{"formula": "gas-phase protolysis Rh(cod)Cp + N2H4 → Rh(NH2NH)(cod) + CpH", "case": "cod: 1,5-cyclooctadiene", "xc": "PW6B95-D3(BJ)//ωB97X-D3(BJ)", "remark": "the same calculation in ωB97M-V missed its lab check on transition metals' reaction enthalpies", "enthalpy of reaction at 298 K [kJ mol⁻¹]": 129.6}
{"formula": "InGaZnO4 with an amorphous structure", "case": "O atom (bonded to 2 In and 2 Zn at 1.92 to 2.17 Å), undefected host, quenched structure no. 4", "xc": "r2SCAN with semicore states", "remark": "such values missed their lab check; a learned potential made the glass", "C_Q (e²qQ/h) of ¹⁷O [MHz]": 0.84}
{"formula": "ferroelectric orthorhombic phase of HfO2 with 25% Zr on cation sites, the dopants filling neighbouring cation layers perpendicular to [010] one after another", "case": "σ = 0, Hf24Zr8O64 supercell", "xc": "LDA", "average clamped static dielectric constant": 21.9, "κ along the long axis a (static, fixed strain)": 19.5, "ε22^S (static)": 24.3, "static dielectric constant along the polar c axis at fixed strain": 22.0}
{"formula": "α-gallium nitride", "case": "complex formed by a N self-interstitial and a N self-interstitial, charge +1, spin 1/2, about C1 symmetry, nucleus: N with 2 N at 1.34 to 1.40 Å and 1 Ga at 1.87 Å, part of the defect and with the most spin, mean of 2 alike", "xc": "PBEsol on HSE06 geometries", "isotropic ¹⁴N hfcc [MHz]": 14.4, "¹⁴N dipolar HFCC A_dip (A∥ = A_iso + 2A_dip) [MHz]": 20.1, "e²Qq/h (¹⁴N) [MHz]": 4.15, "spin-up minus spin-down electron count in the atom's Voronoi cell [electrons]": 0.342}
{"formula": "bare W(110)", "case": "one impact of a neutral 15 eV Ar atom, incident along the normal, aimed at a point 0.1 Å from the highest W atom, on a line that passes 0.10 Å from W at the top and 1.48 Å from W 2.1 Å below the top, slab at 0 K, at the moment of the greatest force on the projectile", "xc": "r2SCAN+rVV10 on r2SCAN geometries", "remark": "not checked against measurements; one trajectory, not a mean", "E_pot − E_pot(slab at rest, projectile at ∞) [eV]": 12.82}
{"formula": "diamond cubic silicon", "case": "substitutional Ir, charge +1, defect conc. 1E20 cm-3, w/o free-carrier scattering", "xc": "HSE06 (partly with r2SCAN force constants) + T-matrix and Boltzmann transport", "remark": "the same calculation in r2SCAN missed its lab check on dopants that give free carriers; from a small supercell, whose images affect the defect strongly", "phononic thermal conductivity kph at 200 K [W m-1 K-1]": 79.0, "phononic thermal conductivity kph at 400 K [W m-1 K-1]": 50.1, "phononic thermal conductivity kph at 600 K [W m-1 K-1]": 37.4}
{"formula": "formation of the F⁺ fragment ion from gaseous AlFI2⁺ by neutral loss of AlI2", "xc": "ωB97M-V//ωB97X-D3(BJ)", "remark": "not checked against measurements", "dissociation energy at 0 K [eV]": 14.13}
{"formula": "self-trapped holes (a peroxide at charge +2) in amorphous In-Ga oxide (In:Ga = 3:1)", "case": "Fermi level at the conduction band minimum, against the perfect film", "xc": "HSE", "remark": "a learned potential made the glass; not checked against measurements, and a related check on crystals missed", "standard deviation over sites at the top of the valence band of the formation energy (charge +2) [eV]": 0.25}
{"formula": "As vacancy near the interface of Al2O3 on cation-terminated In0.5Ga0.5As(001)", "case": "Al2O3 on the lower cation-terminated (001) side of In0.5Ga0.5As, interface 2, site 7.9 Å into the In0.5Ga0.5As with a coordination shell of 2 Ga and 2 In", "xc": "HSE", "remark": "one site in one model; one charge is only metastable; this method missed its lab check", "Franck–Condon (vertical) charge transition level, +1 → 0, above the In0.5Ga0.5As valence band edge [eV]": 1.12, "energy gained by relaxing the defect in charge state 0 from the geometry of charge state +1 [eV]": 0.35, "Franck–Condon (vertical) charge transition level, 0 → +1, above the In0.5Ga0.5As valence band edge [eV]": 0.29, "energy gained by relaxing the defect in charge state +1 from the geometry of charge state 0 [eV]": 0.47, "configuration-coordinate difference ΔQ between the +1 and 0 charge states [amu^½ Å]": 7.1}
{"formula": "wurtzite Al0.75Sc0.25N with Ca on 4.17% of the cation sites and Hf on 4.17% of the cation sites", "case": "stress-free, one quasi-random Al32Sc12Hf2Ca2N48 cell", "xc": "HSE", "remark": "not checked against measurements", "cell parameter a [angstrom]": 3.273, "c-axis length [angstrom]": 5.022}
{"formula": "baddeleyite (zirconium dioxide)", "case": "Cl substituting for O, charge 0, spin 1/2, on the O site with 3 Zr at a mean 2.09 Å, about C1 symmetry, nucleus: Zr with 7 O at 2.06 to 2.30 Å, 5.58 Å from the atom with the most spin", "xc": "HSE", "spin-up minus spin-down electron count in the atom's Voronoi cell [electrons]": 0.005, "s-orbital spin population in the atom's PAW sphere [electrons]": 0.001, "integrated d spin density inside the atomic PAW sphere [electrons]": 0.003}
{"formula": "CO adsorbed on Ni/Si-terminated NiSi(111)", "xc": "detailed balance with unit sticking on rev-vdW-DF2", "remark": "this method missed its lab check on binding energies", "log10 k_des(200 °C) in s⁻¹": 5.8, "log10 k_des(300 °C) in s⁻¹": 7.6, "log10 k_des(400 °C) in s⁻¹": 8.7}
{"formula": "beta-silicon nitride", "sg": "P6_3/m, #176", "case": "Rh substituting for Si, net spin moment: 2 μB for charge -1, 3 μB for charge -2", "xc": "r²SCAN", "remark": "such values missed their lab check", "0 K emission peak width (FWHM) for capture of a CBM electron by the -1 charge state [eV]": 0.53, "emission linewidth at 0 K for hole capture by the -2 charge state [eV]": 0.48}
{"formula": "gas-phase reaction Mo((CH3)3CN)2Cl2 → Mo(CH3C(CH3)N)((CH3)3CN)Cl2 + CH3", "xc": "r2SCAN+rVV10//PBE0-D3(BJ)", "remark": "not checked against measurements", "reaction enthalpy at 298 K [kJ mol⁻¹]": 235.6}
{"formula": "4-atom silver cluster adsorbed on θ-TaN(0001) whose next N sites are all filled by NH", "case": "most stable flat-lying geometry", "xc": "GGA-PBEsol", "remark": "an idealized termination", "minimum Ag-Ag interatomic distance in the cluster [angstrom]": 2.62, "distance to the nearest surface H atom [angstrom]": 2.52, "sum of the Bader charges of the cluster atoms [e]": -0.11, "net spin magnetization of the cluster by Hirshfeld partitioning [μB]": 0.0, "E_adh, frozen free-cluster reference (positive = bound) [eV]": 0.68}
{"formula": "fluorinated α-Al2O3(0001), with 15.3 F per nm²", "case": "ligand transfer F* + AlCl(CH3)2 → CH3* + AlFCl(CH3), which hands CH3 to a top Al atom (originally bonded to 3 O and 3 F), 1.37 nm² cell", "xc": "transition-state theory on rev-vdW-DF2//r2SCAN+rVV10", "remark": "r2SCAN+rVV10 missed its lab check on barriers; a surface atom is also pulled from its site; the products lie above the transition state", "log10 of the rate per empty site in s⁻¹ for gas-phase reactant at 1 Torr crossing the barrier at 150 °C": -16.5, "log10 of the rate per empty site in s⁻¹ for gas-phase reactant at 1 Torr crossing the barrier at 250 °C": -13.3, "log10 of the rate per empty site in s⁻¹ for gas-phase reactant at 1 Torr crossing the barrier at 350 °C": -11.1, "log10 of the rate coefficient in s⁻¹ for crossing the activation barrier from the adsorbed state, 150 °C": -7.7, "log10 of the rate coefficient in s⁻¹ for crossing the activation barrier from the adsorbed state, 250 °C": -3.9, "log10 of the rate coefficient in s⁻¹ for crossing the activation barrier from the adsorbed state, 350 °C": -1.3}
{"formula": "Mo", "sg": "Im-3m", "case": "free-standing 0.67 nm thick (110) film, 3 atomic layers, with 7.1 H atoms/nm² adsorbed in an ordered layer on the top face, 300 K, current along [001]", "xc": "PBEsol on rescaled r2SCAN geometries", "remark": "not checked against measurements", "ballistic conductance per unit width at E − EF = -0.2 eV [G₀/nm]": 10.8, "ballistic conductance per unit width at E − EF = -0.1 eV [G₀/nm]": 10.6, "ballistic conductance per unit width at E − EF = +0.1 eV [G₀/nm]": 11.7, "ballistic conductance per unit width at E − EF = +0.2 eV [G₀/nm]": 12.2}
{"formula": "polar orthorhombic HfO2 whose cation sites are 12.5% Gd and 6.25% Ti, with 3.12% of the O sites vacant to compensate", "case": "zero pressure, one Hf26Gd4Ti2O62 SQS", "xc": "r²SCAN", "remark": "not checked against measurements; the polar phase is strongly distorted", "VRH bulk modulus [GPa]": 210, "GH [GPa]": 94}
{"formula": "wurtzite zinc oxide", "sg": "P6_3mc, #186", "case": "interstitial N atom, net spin moment: 0 μB for charge +3, 1 μB for charge +2", "xc": "HISS + one-dimensional multiphonon theory with HSE06 coupling", "remark": "the same atoms are lower as another defect; one charge is never the lowest (negative U); the repulsion is overstated; such values missed their lab check badly, and real capture can be far faster", "hole capture cross section by direct multiphonon emission at 300 K for the defect in charge state +2 [cm²]": 6.3e-21}
{"formula": "polar orthorhombic HfO2 (space group 29) with cation-site Gd at 6.25% and compensating O vacancies on 1.56% of the O sublattice", "case": "zero external stress, one special quasi-random Hf30Gd2O63 cell, domain-wall-free switching with interchange of the spacer and polar layers", "xc": "r²SCAN", "remark": "not checked against measurements; another path to the same state is lower", "polarisation switching barrier [meV per formula unit]": 66.8}
{"formula": "amorphous phase of In-Ga-Zn-O with 4:2:3 cation stoichiometry", "case": "O atom (bonded to 3 In and 1 Zn; 3.90 Å from the defect) at an O vacancy (charge 0; the missing O was bonded to 2 In and 1 Ga; nearest metals Ga at 1.6 Å, In at 1.8 Å, In at 1.9 Å, In at 3.1 Å and Ga at 3.3 Å)", "xc": "HSE06 on r2SCAN geometries", "remark": "such values missed their lab check; a learned potential made the glass", "C_Q (e²qQ/h) of ¹⁷O [MHz]": 2.73}
{"formula": "clean TiSi2(001) with the C54 structure", "case": "reaction Si(nPr)(OMe)3 → Si(nPr)(OMe)2* + OMe* (Si(nPr)(OMe)3 = trimethoxy(propyl)silane), lateral cell area: 1.57 nm²", "xc": "rev-vdW-DF2//r2SCAN+rVV10", "remark": "r2SCAN+rVV10 missed its lab check on barriers; a lower, reacted state exists; includes a rearrangement of the surface; the slab has a lower form", "barrier height measured from the adsorbed state [eV]": -0.04}
{"formula": "single Cu adatom on Cu(100) with a 3:1 Cu:Ge mixed surface layer", "xc": "transition-state theory on PBEsol with r2SCAN+rVV10's prefactor", "remark": "not checked against measurements; the added element's arrangement is assumed", "k_hop per path along the easiest direction (T = 25 °C) [s⁻¹]": 110, "k_hop per path along the easiest direction (T = 100 °C) [s⁻¹]": 15000, "k_hop per path along the easiest direction (T = 250 °C) [s⁻¹]": 3.9e+06, "k_hop per path along the easiest direction (T = 400 °C) [s⁻¹]": 8.5e+07}
{"formula": "clean m-HfO2(-111)", "case": "C atom (bonded to 2 H, C and Al, and to Hf of the surface) of intact adsorbed AlEt3, areal coverage of 0.76 per square nanometer", "xc": "HSE06 ΔSCF on r2SCAN+rVV10 geometries", "remark": "not checked against measurements", "C 1s binding energy minus that of C with bonds to 2 H, C and Al in triethylaluminium vapour [eV]": -0.61}